First-principles data

Within r2SCAN, hexagonal Ni<sub>2</sub>AgCuIn<sub>2</sub> (P-6m2) is found to have a crystallographic density D<sub>x</sub> of 9.351 g/cm3, an average nearest-neighbor distance of 2.566 angstrom, a lattice constant a of 4.427 angstrom, a cell parameter along the c axis of 5.425 angstrom and an Ag-site bond length averaged over the 11 nearest neighbours of 2.785 angstrom.
orthorhombic Au<sub>2</sub>Ag<sub>2</sub>Sn<sub>3</sub> (Amm2) (constrained to the Ni<sub>2</sub>Ag<sub>2</sub>Sn<sub>3</sub> lattice) was studied in r2SCAN, where its N(E) within ~0.2 eV of E<sub>F</sub> equals 0.315 states/eV per atom.
Within r2SCAN, monoclinic In<sub>2</sub>MnHf<sub>2</sub>S<sub>6</sub> (C2/m) (remark: doubtful: it includes the strain energy of another functional's geometry) is found to have a heat of formation of -1.28 eV atom⁻¹.
Within rMS-RPBEl, trigonal HfSnSe<sub>2</sub>Te<sub>2</sub> (P3m1) (pressurized to 1.5 GPa) is found to have a theoretical band gap of 0.00 eV.